First-principles data

W2ZrTa3 (space group P4/mmm), +2% uniaxial strain along [001]
functional: rev-vdW-DF2
density of states within about 0.2 eV of the Fermi level: 0.963 states/eV per atom

W2RuPt (space group Cmmm)
functional: optB88-vdW
density of states within about 0.2 eV of the Fermi level: 0.605 states/eV per atom
mean Fermi velocity: 5.211 10⁵ m/s

Sr3InO (space group Pm-3m), +2% biaxial strain in the (001) plane
functional: DFT-PBEsol
density of states within about 0.2 eV of the Fermi level: 0.912 states/eV per atom
Drude plasma energy (mean over directions): 2.843 eV
Drude plasma energy (in the basal plane): 2.703 eV
Drude plasma energy (along c): 3.104 eV
resistivity times mean free path, ρλ (mean over directions): 22.19 10⁻¹⁶ Ω m²
resistivity times mean free path, ρλ (in the basal plane): 26.36 10⁻¹⁶ Ω m²

CoAl (space group P6/mmm)
functional: optB86b-vdW
density of states within about 0.2 eV of the Fermi level: 1.165 states/eV per atom
spin polarisation near the Fermi level: -60.60 %
largest spin moment on one atom: 0.538 μB

CoS (space group F-43m)
functional: DFT-PBEsol
density of states within about 0.2 eV of the Fermi level: 1.040 states/eV per atom
mean Fermi velocity: 4.629 10⁵ m/s

Hf2TaN3 (space group Immm)
functional: rev-vdW-DF2
density of states within about 0.2 eV of the Fermi level: 0.304 states/eV per atom

NiMg2 (space group I4/mcm)
functional: TPSS
remark: doubtful
density of states within about 0.2 eV of the Fermi level: 0.339 states/eV per atom

PbNi2Sc (space group Fm-3m)
functional: DFT-r2SCAN
density of states within about 0.2 eV of the Fermi level: 0.587 states/eV per atom
mean Fermi velocity: 4.183 10⁵ m/s